Simulation summary

With Stillinger-Weber (force field), we obtain for HgZn<sub>7</sub>Se<sub>7</sub>S (space group Pm, #6) a V/N of 23.0 Å3/atom.
With GFN1-xTB (tight binding), we obtain for Al6AsP5 (space group Cm) a V/N of 21.4 Å3/atom.